* tetragonal SnO: r2SCAN+rVV10 calculated band-gap energy 0.00 eV [observed: band gap 0.7 eV (indirect, approximate)]